{"compound": "Na2SnF6", "space_group": "No. 162", "method": "r2SCAN", "volume [Å³/atom]": 13.5}
{"compound": "VRu2Zn", "space_group": "No. 123", "system": "at 12 GPa", "method": "PBEsol", "volume [Å³/atom]": 12.5}
{"compound": "ZrRuN", "space_group": "No. 129", "method": "MACE-MPA-0 (machine-learned potential)", "elastic constant C44 [GPa]": 94.01, "Poisson's ratio (Hill average)": 0.330, "longitudinal speed of sound in a polycrystal [km/s]": 6.473, "transverse speed of sound in a polycrystal [km/s]": 3.260, "elastic Debye temperature [K]": 461.2}
{"compound": "Fe2IrAl3", "space_group": "No. 123", "method": "r2SCAN", "net magnetic moment [μB/atom]": 0.21}
{"compound": "InAl2GaSb4", "space_group": "No. 82", "method": "PBEsol+D3", "remark": "doubtful: it includes the strain energy of another functional's geometry", "energy of mixing from InAl3Sb4 and InGa3Sb4 in the I-42m structure [meV/atom]": 2.623}
{"compound": "Hg4Se3Te", "space_group": "R3m", "method": "Stillinger-Weber (force field)", "volume [Å³/atom]": 29.5}
{"compound": "PdAuIn2", "space_group": "P-3m1", "system": "+3% biaxial strain in the (0001) plane", "method": "LDA", "volume [Å³/atom]": 21.1}
{"compound": "Ga5AlAs4Bi2", "space_group": "No. 156", "method": "CAM-B3LYP+SOC", "remark": "doubtful: the cell isn't fully relaxed", "volume [Å³/atom]": 25.7}
{"compound": "InAlN2", "space_group": "No. 160", "system": "(10-10)-plane biaxial strain: -1.6%", "method": "PBEsol+D3", "volume [Å³/atom]": 12.6}
{"compound": "CaSnTe2", "space_group": "No. 123", "system": "(001)-plane biaxial strain: -3%", "method": "LDA", "volume [Å³/atom]": 28.6}
{"compound": "TaNb3As4P4", "space_group": "P1", "method": "r2SCAN", "highest zone-centre vibration of the computed cell [cm⁻¹]": 373.5, "energy of mixing from NbAsP and TaAsP in the C2/m structure [meV/atom]": -0.338}
{"compound": "Hf3C2N", "space_group": "No. 164", "method": "SevenNet-0 (machine-learned potential)", "formation energy [eV/atom]": -1.31}
{"compound": "Cd4SeTe3", "space_group": "No. 65", "method": "LDA", "density of states within about 0.2 eV of the Fermi level [states/eV per atom]": 0.458}
{"compound": "NbMoPtAl5", "space_group": "No. 25", "method": "rMS-RPBEl", "density of states within about 0.2 eV of the Fermi level [states/eV per atom]": 0.425}
{"compound": "Si11C", "space_group": "No. 156", "method": "optB88-vdW", "volume [Å³/atom]": 18.8}
{"compound": "MgCd2STe2", "space_group": "C2", "method": "PET-OMat-S (machine-learned potential)", "remark": "doubtful", "formation energy [eV/atom]": -0.54}